* NbWSe₄ (Pm): r2SCAN+D3(BJ) mean atomic volume 21.1 Å³ per atom
* MgCdZnSe3 (Cm), neutral Se-on-Mg antisite, 36-atom cell: HSE calculated widest gap in the density of states around EF 2.091 eV, calculated occupied-unoccupied gap 2.091 eV
* HfTi₂Fe₃Rh₃Ga₃ (Imm2): OFR2 D(E) averaged from about 0.4 eV below to about 0.4 eV above EF 0.293 states/eV per atom
* RuRh₄ (R3̄m), (101̄1) face, 4.6 Å slab: HSE work function φ 5.08 eV